Calculated properties

Crystal & Case & Functional & Remark & Electron affinity χ [eV] \\
\hline
Y2Te2Se & nanosheet, two layers, turned 180°, Te over Te & r2SCAN+D3(BJ)-ATM & - & 4.92 \\
InS & sheet, two layers, parallel, S over In & MS2 & - & 4.57 \\
GaS & nanosheet, two layers, parallel, S over Ga & LDA & - & 4.13 \\
SbBiSeTe2 & nanosheet, two layers, parallel, Te over Te & PBE+D3 & - & 4.55 \\
SnS2 & nanosheet, two layers, turned 180°, S over a deeper S & PBE+D3(BJ) & - & 5.26 \\
BiSbSe3 & nanosheet, two layers, turned 180°, Se over Se & r2SCAN+rVV10 & doubtful & 4.87 \\
GaSe & nanosheet, two layers, turned 180°, Se over Se & r2SCAN+D3(BJ) & - & 3.61 \\
BiSbSTe2 & nanosheet, two layers, turned 180°, Te over Sb & r2SCAN+D4 & doubtful & 4.26 \\
WS2 & sheet, two layers, turned 180°, S over W & PBE+D3(BJ) & - & 3.88 \\
HfS2 & nanosheet, two layers, turned 180°, S over S & LDA & - & 5.52 \\
InSe & nanosheet & PBE+D4 & - & 4.36 \\
CdBr2 & nanosheet, two layers, turned 180°, Br over Br & HSE & - & 3.72 \\
PbBr2 & nanosheet, two layers, parallel, Br over Pb & GGA-PBEsol & - & 4.33 \\
InTe & nanosheet, two layers, parallel, Te over a hollow & HSE03 & doubtful & 3.83 \\
Ga2TeSe & nanosheet, two layers, parallel, Te over Ga & r2SCAN+D3(BJ) & doubtful & 4.38 \\
Sb2Se2Te & nanosheet, two layers, parallel, Se over Te & PBE+D3(BJ) & doubtful & 4.14 \\